Within DFT (r2SCAN), ZnHfN2 (space group R-3m, no. 166) (no spin) is found to have a ρ of 10.14 g cm⁻³ and an atomisation energy per atom of 5.42 eV/atom. a (100)-oriented perovskite DyVO3 surface was studied in r2SCAN+U, where its E_ads(H) on an anion equals 0.04 eV. Within DFT (r2SCAN), Se_i in Pd6Ag3Te (space group P2_1/m, no. 11) is found to have a relaxation volume of one Se interstitial of 29.5 Å³ and a change in total magnetic moment of the cell on adding one Se atom of 0.00 Bohr magnetons. PbZrO4 (space group P2/c, no. 13) was studied in r2SCAN+rVV10, where its bulk elastic modulus equals 146 GPa. Within DFT (r2SCAN), CaCu2Al5 (space group Immm) is found to have an enthalpy of formation of -0.32 eV/atom. Within DFT (r2SCAN), L10 NiPt is found to have a shear modulus G of 100 GPa and a tensile modulus of 263 GPa. Cu8Mg16PtIn7Se32 (space group P1, no. 1) was studied in r2SCAN+rVV10, where its ρ equals 4.60 g cm⁻³, its E_compound − E_competing phases equals 76 meV atom⁻¹, its atomisation energy per atom equals 3.62 eV/atom and its DOS at E_F equals 0.06 per eV per atom. Neutral V_Ti in orthorhombic Gd2TiO5 was studied in r2SCAN+U, where its change in total supercell magnetisation on introducing a vacancy equals 2 Bohr magnetons. Sr2NbMoO6 (space group C2/m, no. 12) was studied in r2SCAN+rVV10, where its enthalpy of formation equals -2.98 eV/atom. Tl3BSe3 (space group P2_1/m, no. 11) was studied in DFT (r2SCAN), where its ρ equals 7.13 g cm⁻³, its E_compound − E_competing phases equals -9 meV atom⁻¹ and its atomisation energy per atom equals 3.26 eV/atom. Within r2SCAN+rVV10, P4S6 (space group P2_1/c, no. 14) is found to have a net spin moment of 0.00 μB per atom. Bi24Ga7BO48 (space group Cm, no. 8) was studied in r2SCANh, where its calculated electronic band gap E_g with SOC included equals 3.13 eV, its ρ equals 8.47 g cm⁻³ and its E_compound − E_competing phases equals 66 meV atom⁻¹. Ba2F5 (space group R-3m, no. 166) was studied in r2SCAN+rVV10, where its net spin moment equals 0.00 μB per atom. YCoAl2 (space group Cmcm) was studied in r2SCAN+rVV10, where its shear modulus G equals 52 GPa and its tensile modulus equals 133 GPa. The (11-20) surface of NbNiOs (space group P63/mmc) was studied in RPA, on RPBE's structures, where its OH adsorption energy (RPA) equals -1.60 eV. Within r2SCAN+rVV10, a (101)-oriented orthorhombic PtGe surface is found to have an electron work function of 5.07 eV. AgMg2InTe4 (space group I-42m, no. 121) was studied in DD-RSH-CAM with spin-orbit coupling, where its calculated excess of the smallest direct bandgap over the fundamental bandgap at the DD-RSH-CAM level equals 0.00 eV. Within hybrid DFT (HSE06), HfCd7Sn8Sb8As8 (space group P1, no. 1) is found to have a calculated E_g of 0.00 eV. Within DFT (r2SCAN), Li2SmAu3 (space group P6_3/mmc, no. 194) is found to have an enthalpy of formation of -0.67 eV/atom. a (114)-oriented Ag2CuGeSe4 surface (space group I-42m, no. 121) was studied in r2SCAN+rVV10, where its specific surface energy equals 0.51 J/m2. Within DFT (r2SCAN), CoTeO3 (space group Pnma, no. 62) is found to have a shear modulus G of 53 GPa and a tensile modulus of 135 GPa. TlHfF5 (space group P2_1/c, no. 14) was studied in DFT (r2SCAN), where its enthalpy of formation equals -3.54 eV/atom. Co3PdTe8 (space group C2/m, no. 12) was studied in r2SCAN+rVV10, where its enthalpy of formation equals -0.22 eV/atom. Within r2SCAN+rVV10, Co2PtNb4Se12 (space group C2/m, no. 12) is found to have an enthalpy of formation of -0.80 eV/atom. SrZr2O5 (space group Pnma, no. 62) was studied in hybrid DFT (HSE06), where its atomic volume equals 14.9 A^3/atom. a (011)-oriented CaGd2BeO5 surface (space group Pna2_1, no. 33) was studied in DFT (r2SCAN) (remark: may be polar), where its specific surface energy equals 1.40 J/m2. ilmenite-type CuVO3 (space group R-3) (wavelength: 480) was studied in hybrid DFT (HSE06), where its real part of the complex refractive index at 480 nm from HSE06 bands equals 3.02 and its birefringence at 480 nm from the HSE06 band structure equals 0.184. Tb16FeP15 (space group Im-3m, no. 229) was studied in DFT (PBEsol) (remark: 4f moments left out; the magnetic order is undecided), where its maximum local magnetic moment equals 2.55 Bohr magnetons, its net magnetization equals 0.00 T and its absolute value of the spin polarization at E_F equals 0.00 %. La7YCu16O32 (space group C2, no. 5) was studied in hybrid DFT (HSE06) (remark: the magnetic order is undecided), where its maximum local magnetic moment equals 0.71 Bohr magnetons, its net magnetization equals 0.00 T and its energy by which FM order is favored over the best competing order equals -1 meV per magnetic atom. a (211)-oriented PrPt2Zn4 surface (space group P4_2/mnm, no. 136) was studied in DFT (r2SCAN), where its electron work function equals 3.97 eV. Within DFT (r2SCAN), V3Cr3Si2 (space group R32, no. 155) is found to have a shear modulus G of 151 GPa and a tensile modulus of 375 GPa. Within r2SCAN (on a learned potential's structures, which DFT didn't relax again where its forces were small, with any size correction from that potential's own relaxations), BaSiO3 (space group P2_12_12_1, no. 19) is found to have a lowest energy barrier for long-range migration of interstitial Cu of 0.216 eV.